Computed values

We ran HSE06//r2SCAN+rVV10 on the reaction O(surface) + 2 HF(g) → 2 F(surface) + H2O(g) on initially clean m-HfO$_{2}$(001) after O → 2 F exchange at 0.9 O/nm² (rearranged structure) (in-plane supercell area: 1.05 nm2) (remark: not checked against measurements; a rebuilt layer, which a real surface needn't reach) and found that its mean reaction energy (from zero up to this coverage) is -2.77 eV.
We ran HSE06 hybrid DFT on Mo on Nb's site in B-Nb2O5 [C2/c] (with the pure elements as reservoirs) (remark: a hybrid suits this metal reservoir poorly; not checked against measurements) and found that its formation energy with Fermi level in mid gap is 2.38 eV, its most stable charge with Fermi level in mid gap is 1 e, its formation energy with Fermi level at valence band top (charge +1) is 0.30 eV, its formation energy with Fermi level at valence band top (charge 0) is 3.23 eV, its formation energy with Fermi level at valence band top (charge -1) is 6.72 eV and its formation energy with Fermi level at valence band top (charge -2) is 10.20 eV.
When missing oxygen atom in amorphous In-Ga-Zn oxide with In, Ga and Zn in the atomic ratio 2:3:1 (per-site values, averaged) is calculated with DD-PBE0 (remark: a learned potential made the glass; not checked against measurements), the lowest single-hop barrier (charge +2, the vacancy moves) is 0.66 eV.
When cyclo[C(CHCH$_{3}$)CHCHCHCH]* on Mo(110) is calculated with optB88-vdW//rev-vdW-DF2 (remark: the same calculation in rev-vdW-DF2 missed its lab check on binding energies), the harmonic free energy of adsorption at 10 Pa (200 °C) is -2.13 eV, the harmonic free energy of adsorption at 10 Pa (300 °C) is -1.83 eV and the harmonic free energy of adsorption at 10 Pa (400 °C) is -1.53 eV.
We ran LAK on r2SCAN geometries on an O atom (bonded to 4 Zn; 2.64 Å from the defect) at interstitial H (charge -1; as H on metal; nearest metals Zn at 1.6 Å, Zn at 1.8 Å, Zn at 1.8 Å, Zn at 2.5 Å and Zn at 3.3 Å) in amorphous ternary oxide containing indium and zinc in a mole ratio of 1 to 3 (remark: such values missed their lab check; a learned potential made the glass; usually not the lowest form at this charge) and found that its quadrupole coupling C_Q of ¹⁷O is 0.67 MHz.
We ran r2SCAN-D4//PBE0-D3(BJ) on the gas-phase reaction Si3H8 → SiH3SiH2 + SiH3 (remark: not checked against measurements) and found that its reaction enthalpy at 298 K is 290.9 kJ/mol.
We ran CCSD(T)//ωB97X-D3(BJ) on the F-loss channel forming SbHF⁻ in DEA to gaseous SbHF$_{2}$ (remark: not checked against measurements) and found that its thermochemical threshold energy at 0 K is 3.31 eV.
When an O atom (bonded to 2 In and 1 Ga; 3.82 Å from the defect) at an O vacancy holding one H (charge -1; as H on metal; the missing O was bonded to 2 In and 1 Zn; nearest metals In at 1.6 Å, In at 2.1 Å, In at 2.2 Å, Zn at 2.6 Å and Zn at 3.1 Å) in amorphous oxide with a metal composition of In:Ga:Zn = 3:1:1 is calculated with LAK on r2SCAN geometries (remark: such values missed their lab check; a learned potential made the glass; it may ionize in a larger cell; metals trap two of the electrons, and in HSE06 such forms are almost never as stable as charge +1), the quadrupole coupling C_Q of ¹⁷O is 4.92 MHz.
When a shorted capacitor of tetragonal (P4mm) BaTiO3 (001) between Ni-ended NiAl(001) electrodes (17 cation planes thick, ending in TiO2, CsCl-type NiAl strained to fit the film, abrupt single-domain model, planes counted from the interface that the polarization points away from) is calculated with r2SCAN+rVV10 (remark: not checked against measurements), the density of states at the Fermi level in cation plane 1 is 0.19 per eV per cation, the density of states at the Fermi level in cation plane 2 is 0.0044 per eV per cation, the density of states at the Fermi level in cation plane 3 is 0.021 per eV per cation, the density of states at the Fermi level in cation plane 4 is 0.00030 per eV per cation, the density of states at the Fermi level in cation plane 5 is 0.0072 per eV per cation and the density of states at the Fermi level in cation plane 6 is 0.00018 per eV per cation.
We ran HSE06 ΔSCF on r2SCAN geometries on a vacancy on the O sublattice next to an As atom occupying a Ge lattice site in rutile GeO$_{2}$ [P4$_{2}$/mnm, no. 136] (charge +1, atom: Ge with 5 O at 1.79 to 1.89 Å, 2.1 Å from the defect) (remark: such values missed their lab check) and found that its core-level Ge 2p binding-energy shift (relative to the perfect crystal) is 0.56 eV.
We ran scalar-relativistic r2SCAN on an isolated neutral He–In atom pair (state: lowest found, ratio: interaction energy / unscreened nuclear repulsion energy) (remark: not checked against measurements) and found that its screening function (0.7 Å apart) is 0.0415, its screening function (0.8 Å apart) is 0.0305, its screening function (0.9 Å apart) is 0.0223, its screening function (1 Å apart) is 0.0162, its screening function (1.1 Å apart) is 0.0117 and its screening function (1.2 Å apart) is 0.00849.
When the SiCl$_{3}$N(CH$_{3}$)$_{2}$* → SiCl$_{2}$N(CH$_{3}$)$_{2}$* + Cl* step on the Si-terminated RhSi(011) slab (MnP prototype, axes b < a < c) is calculated with optB88-vdW//rev-vdW-DF2 (remark: the same calculation in rev-vdW-DF2 missed its lab check), the activation barrier from the adsorbed reactant is 0.50 eV and the energy of the transition state relative to the gas-phase reactant is -0.61 eV.
We ran ωB97M-V/SMD//B3LYP-D4 on Ge-O bond rupture in the SiGe-oxide model cluster Ge(OH)$_{3}$-OSiH$_{3}$ by the Cl⁻ anion in aqueous media (microsolvated by 3 extra waters, 1 mol/L etchant, associative route) (remark: this method missed its lab check) and found that its Gibbs energy of the reactant complex relative to the separated reactants (25 °C) is 8.4 kJ/mol, its Gibbs energy of the first transition state relative to the separated reactants (Ge-Cl forms, 25 °C) is 34.5 kJ/mol, its Gibbs energy of the intermediate relative to the separated reactants (adduct, 25 °C) is 30.8 kJ/mol, its Gibbs energy of the second transition state relative to the separated reactants (Ge-O breaks, 25 °C) is 80.0 kJ/mol and its Gibbs energy of the product complex relative to the separated reactants (25 °C) is 35.7 kJ/mol.
We ran optB88-vdW//r2SCAN+rVV10 on a full inhibitor layer of butylphosphonic acid (bound by BuPO3H2 → PC4H10O3* + H*) on bare C54-TiSi$_{2}$(001) slab (1.57 nm² slab cell, inhibitor loading 3.8 molecules/nm²) (remark: r2SCAN+rVV10 missed its lab check on layers' densities and losses; sensitive to the site; the slab has a lower form) and found that its mean reaction energy per molecule is -3.17 eV and its reaction energy of putting back the most weakly held molecule is -2.54 eV.
We ran r2SCAN meta-GGA on Te-doped monoclinic ZrO$_{2}$ (P21/c) with 6.25% of cation sites substituted (σ = 0, single SQS configuration, Zr$_{30}$Te$_{2}$O$_{64}$) and found that its mean static permittivity (at fixed strain) is 21.0, its lowest principal static permittivity (at fixed strain) is 17.7, its middle principal static permittivity (at fixed strain) is 22.3 and its highest principal static permittivity (at fixed strain) is 22.9.
When a free-standing (0001) film of 2 cation layers cut from wurtzite (P63mc) ZnO (2×2 cell, with 2 × (F⁻ added on the positive face and H⁺ added on the negative face) per 36 Å² cell) is calculated with r2SCAN+rVV10 (remark: not checked against measurements), the mean bond length of F bound to 3 cations (at the polarization's positive face) is 2.14 Å, the mean Bader charge of F bound to 3 cations (at the polarization's positive face) is -0.77 e, the mean bond length of O bound to 4 cations (at the polarization's positive face) is 1.98 Å and the mean Bader charge of O bound to 4 cations (at the polarization's positive face) is -1.25 e.